Calculated properties

At the r2SCAN+U level, YCoTeO6 [P-31c] shows a bulk modulus of 171 GPa.
According to r2SCAN, CaRh3GaSi [P-6m2] has a bulk modulus of 151 GPa.
At the r2SCAN level, Sc4NiPdCu2 [R-3m] shows a bulk modulus of 107 GPa.
At the r2SCAN level, orthorhombic CaPbO3 shows a bulk modulus of 130 GPa.
At the r2SCAN level, NaYMgWO6 [P21] shows a bulk modulus of 141 GPa.
At the r2SCAN level, Ba3CoON2 [P4/mmm] shows a bulk modulus of 66 GPa.
At the r2SCAN level, Hf5In4Al [P4/mmm] shows a bulk modulus of 108 GPa.
According to r2SCAN+U, Na2Ni2B12O21 [C2/c] has a bulk modulus of 63 GPa.
At the r2SCAN level, La3Ni2 [C2/m] shows a bulk modulus of 41 GPa.
According to r2SCAN, LaRh2GeN [Cmcm] has a bulk modulus of 168 GPa.
At the r2SCAN level, HfNb2C3 [P-3m1] shows a bulk modulus of 289 GPa.
According to r2SCAN, Ti6IrN [P-1] has a bulk modulus of 158 GPa.